Simulation summary

Compound  System  Method  Remark  Result
near-interface Ga dangling bond (three N neighbours) with an extra S, SiO<sub>2</sub> on polar-face GaN  0.7 Å into the GaN from interface 1, the Ga face, (0001), of GaN against SiO2  r2SCAN  one site in one model; a metastable level in HSE06; a lower structure may be missing; the passivant also bonds to other atoms; the same calculation in HSE06 missed its lab check  (+1/0) charge transition level above the VBM of GaN 1.48 eV; (0/-1) charge transition level above the VBM of GaN 1.13 eV
nitrogen vacancy near the interface of (0001)-oriented GaN with Al<sub>2</sub>O<sub>3</sub>  0.9 Å into the GaN from interface 2, the N face, (000-1), of GaN against Al2O3  TASK  one site in one model; one charge is only metastable; the same calculation in HSE06 missed its lab check  (+2/+1) charge transition level above the VBM of GaN -0.20 eV; (+1/0) charge transition level above the VBM of GaN 3.42 eV; (0/-1) charge transition level above the VBM of GaN 3.54 eV
an O vacancy near the interface of HfO2 on GaN(0001)  3.0 Å into the amorphous HfO2 from interface 1, the Ga face, (0001), of GaN against HfO2, at a site bonded to 3 Hf  HISS  one site in one model; one charge is only metastable; the glass itself may hold the carrier; includes a wider rearrangement of the stack; the defect moves or rebonds away from this site; the same calculation in HSE06 missed its lab check  (+1/0) charge transition level above the VBM of GaN 4.37 eV
N DB with two Si back bonds near the Si<sub>3</sub>N<sub>4</sub>/GaN interfaces on the polar faces  1.8 Å into the amorphous Si3N4 from interface 2, the N face, (000-1), of GaN against Si3N4  TASK  one site in one model; the glass itself may hold the carrier; the same calculation in HSE06 missed its lab check  (0/-1) charge transition level above the VBM of GaN 0.98 eV